[revTPSS] Co1 Fe1 Si2 (P2₁, monoclinic): E_form = -0.68 eV atom⁻¹
[r²SCAN] N32 Si21 Sr7 (Cm, monoclinic): E_form = -1.34 eV atom⁻¹